DFT results

We ran DFT-r2SCAN on the Sr-In-Sn compound Sr<sub>2</sub>In<sub>2</sub>Sn in C2/m and found that its (ρλ)_max (worst transport axis) is 183 ×10⁻¹⁶ Ω m².
When the Ca-Ru-Zn compound CaRuZn in Imma is calculated with DFT-r2SCAN, the (ρλ)_max (worst transport axis) is 21.1 ×10⁻¹⁶ Ω m².
When Mn3C in Cmcm is calculated with DFT-r2SCAN, the (ρλ)_max (worst transport axis) is 21.9 ×10⁻¹⁶ Ω m² and the spin polarization of the current is 39 %.
We ran DFT-r2SCAN on the Y-Sc compound Y<sub>3</sub>Sc<sub>7</sub> in C2/m and found that its (ρλ)_max (worst transport axis) is 48.6 ×10⁻¹⁶ Ω m².